Computed values

We ran HSE06 ΔSCF on r2SCAN+rVV10 geometries on GaN(10-10), with one F on each top Ga and one H on each top N (remark: its lab check passed, but had no case like this) and found that its nitrogen 1s ionisation energy (interior line, approx. 6 Å below the surface, relative to vacuum, calibrated against a single measured line) is 403.88 eV. When a surface N atom (bonded to H and 3 Ti; level with the surface's top heavy atom; one of 12 alike) of TiN(111), with a full layer of NH in the places of the next N is calculated with r2SCAN ΔSCF on r2SCAN+rVV10 geometries (remark: its lab check passed, but had no case like this; an idealized termination), the N 1s core-level binding energy (CLBE, Fermi-level reference, aligned to one measured peak) is 396.56 eV, the nitrogen 1s core-electron binding energy shift (ΔCEBE) from the same level in the substrate is -0.66 eV, the N 1s CLS in the initial-state approximation, relative to the substrate peak is -1.14 eV and the N 1s XPS shift due to final-state effects, measured from the substrate's own peak is 0.48 eV. When an N atom (in C3H10N, which has no bond to the surface; bonded to 2 H and 2 C; donating 2 H bonds to O) of reacted HNEtMe (turned into C3H10N (with H from the slab, with no bond to the surface)) on (0001) surface of α-quartz (SiO2) with 9.7 geminal silanol groups per nm² (at a coverage of 0.70/nm²) is calculated with HSE06 ΔSCF on r2SCAN+rVV10 geometries (remark: its lab check passed, but had no case like this; other products may be lower), the E_B(N 1s) (adsorbate-free surface E_vac = 0, calibrated to one experimental line) is 406.77 eV. We ran HSE06 ΔSCF on r2SCAN+rVV10 geometries on a surface N atom (bonded to 2 H and 2 Si; donating an H bond to Cl; 1.0 Å below the adsorbate-free surface's top heavy atom) beside reacted HCl (split into Cl (with no bond to the surface) and H (on N)) on amorphous Si3N4 (NH2: 4.3 nm⁻², NH: 4.3 nm⁻²) (at a coverage of 0.86/nm²) (remark: its lab check passed, but had no case like this; one small patch, and a learned potential made the glass; the surface is metastable, as it has a lower form; other products may be lower) and found that its E_B(N 1s) (adsorbate-free surface E_vac = 0, calibrated to one experimental line) is 403.43 eV and its nitrogen 1s core-electron binding energy shift (ΔCEBE) from the same level in the substrate is 2.36 eV. We ran HSE06 ΔSCF on r2SCAN+rVV10 geometries on an N atom (in C8H25MoN4; bonded to 2 C and Mo; accepting an H bond from O) of reacted Mo(NMe2)4 (turned into C8H25MoN4 (with H from the slab, on O)) on amorphous Al2O3 with 7.2 OH per nm² (coverage 0.90 per nm²) (remark: its lab check passed, but had no case like this; one small patch, and a learned potential made the glass; the surface is metastable, as it has a lower form; other products may be lower) and found that its E_B(N 1s) (adsorbate-free surface E_vac = 0, calibrated to one experimental line) is 403.57 eV. We ran r2SCAN ΔSCF on r2SCAN+rVV10 geometries on an N atom (bonded to 2 C and Ta; N-C 1.45 Å, N-Ta 1.98 Å) of gaseous pentakis(dimethylamido)tantalum (Ta(NMe2)5) (one molecule in free space) (remark: its lab check passed, but lacked some of these elements) and found that its N 1s core-electron binding energy (CEBE) relative to vacuum after calibration to a single measured line is 403.32 eV, its E_B(N 1s) − E_B(N 1s of N bonded to 3 H in gas-phase NH3) is -2.20 eV, its initial-state contribution to the nitrogen 1s chemical shift from nitrogen with 3 bonded hydrogen neighbours in NH3 vapour is 0.24 eV and its final-state relaxation contribution to the N 1s chemical shift from nitrogen bonded to 3 hydrogen atoms in the free NH3 molecule is -2.44 eV. We ran r2SCAN ΔSCF on r2SCAN+rVV10 geometries on an N atom (in C6H18HfN3; bonded to 2 C and Hf, and to Ga of the surface) of the adsorbed product of the step Hf(NMe2)4 → Hf(NMe2)3* + NMe2* on bare GaAs(110) (coverage 0.74 per nm²) (remark: its lab check passed, but had no case like this; the product may have lower forms) and found that its E_B(N 1s) (adsorbate-free surface E_vac = 0, calibrated to one experimental line) is 403.88 eV. We ran PBEsol ΔSCF on r2SCAN+rVV10 geometries on an N atom (bonded to O, and to 3 Mo of the surface) of intact adsorbed NO on clean (110) surface of molybdenum (at a coverage of 0.89/nm²) and found that its N 1s core-level binding energy (CLBE, Fermi-level reference, aligned to one measured peak) is 398.34 eV. When bare θ-TaN(0001), ending in Ta is calculated with r2SCAN ΔSCF on r2SCAN+rVV10 geometries (remark: its lab check passed, but had no case like this), the N 1s core-electron binding energy (CEBE) in the bulk interior, with respect to E_F and calibrated to a single experimental line is 397.90 eV. We ran r2SCAN ΔSCF on r2SCAN+rVV10 geometries on an N atom (bonded to H and 2 Si, and to Zr of the surface; donating an H bond to O) of intact adsorbed SiMe3(NHSiMe3) on hydroxylated m-ZrO2(-111) slab with 4.5 bridge-bonded OH per nm² of surface (at a coverage of 0.75/nm²) (remark: its lab check passed, but had no case like this; a bond of the surface opens) and found that its E_B(N 1s) (adsorbate-free surface E_vac = 0, calibrated to one experimental line) is 402.73 eV. When an N atom (bonded to H and 2 C, and to Zn of the surface; donating an H bond to O) of intact adsorbed HNMe2 on bare amorphous InGaZnO4 (coverage 0.86 per nm²) is calculated with HSE06 ΔSCF on r2SCAN+rVV10 geometries (remark: its lab check passed, but had no case like this; one small patch, and a learned potential made the glass), the E_B(N 1s) (adsorbate-free surface E_vac = 0, calibrated to one experimental line) is 406.23 eV. We ran RPBE ΔSCF on r2SCAN+rVV10 geometries on an N atom (bonded to 2 C and Si) of intact adsorbed SiH3(NiPr2) on clean (0001) surface of ruthenium (at a coverage of 0.99/nm²) (remark: its lab check passed, but had no case like this; at best metastable, as a reacted form is lower) and found that its N 1s core-level binding energy (CLBE, Fermi-level reference, aligned to one measured peak) is 398.23 eV.